Simulation summary

KTlCuCl3 (Cmcm) was studied in r2SCAN+rVV10, where its c-axis electron effective mass equals 0.42 m_e, its electron effective mass m_e* along the a direction equals 0.46 m_e and its electron mass parallel to the b-axis equals 0.79 m_e.

Within r2SCAN meta-GGA, SrCa3 (#12) is found to have a ⟨q_Bader⟩(Sr) of 0.77 e and a ⟨q_Bader⟩(Ca) of -0.26 e.

Within r2SCAN meta-GGA, Au2InGa2 (#194) is found to have a Ga 4s PDOS per atom integrated over occupied states of 1.3, a barycentre of the filled part of the Ga 4s band referenced to the Fermi energy of -6.22 eV, a Ga 4p PDOS per atom integrated over occupied states of 2.0 and a barycentre of the filled part of the Ga 4p band referenced to the Fermi energy of -3.80 eV.

Within r2SCAN meta-GGA, Ni3Zn (#65) is found to have an average volume of nickel atoms by Bader partitioning of 11.2 Å3 and an average volume of zinc atoms by Bader partitioning of 10.5 Å3.